First-principles data

| Crystal | System | Functional | Remark | ¹⁷O quadrupole coupling constant (C_Q) [MHz] |
|---|---|---|---|---|
| In-Ga-Zn oxide (amorphous, 1:3:6 metal atomic ratio) | O atom (bonded to 2 Ga and 1 Zn at 1.82 to 1.98 Å), melt-quench model no. 7, without defects | LAK on r2SCAN geometries | such values missed their lab check; a learned potential made the glass | 5.08 |
| amorphous GaZnO_x (Ga/Zn = 1/5) | O atom (bonded to 4 Zn at 1.88 to 2.05 Å), melt-quench model no. 5, without defects | r2SCAN with semicore states | such values missed their lab check; a learned potential made the glass | 2.72 |
| amorphous In-Ga-Zn oxide (In:Ga:Zn = 1:2:1) | O atom (bonded to 1 Ga and 2 Zn; 2.76 Å from the defect) at an O vacancy holding one H (charge -1; as H on metal; the missing O was bonded to 1 In, 1 Ga and 1 Zn; nearest metals Zn at 1.7 Å, Ga at 1.9 Å, In at 2.6 Å, Ga at 3.0 Å and Ga at 3.4 Å) | LAK on r2SCAN geometries | such values missed their lab check; a learned potential made the glass; it may ionize in a larger cell; metals trap two of the electrons, and in HSE06 such forms are almost never as stable as charge +1 | 5.11 |
| amorphous In-Ga-Zn oxide (In:Ga:Zn = 1:4:1) | O atom (bonded to 1 In and 2 Ga; 2.98 Å from the defect) at an O vacancy (charge 0; the missing O was bonded to 1 In, 1 Ga and 1 Zn; nearest metals Ga at 1.5 Å, In at 1.6 Å, Zn at 2.2 Å, Ga at 3.3 Å and Ga at 3.6 Å) | LAK on r2SCAN geometries | such values missed their lab check; a learned potential made the glass | 5.12 |